First-principles data

r²SCAN gives Rh3Pt4As8P6 (space group P2/m) an atomic volume of 17.1 Å^3/atom.
PBEsol gives U2Co3Be (space group P6_3/mmc) an enthalpy of formation of -0.29 eV/atom.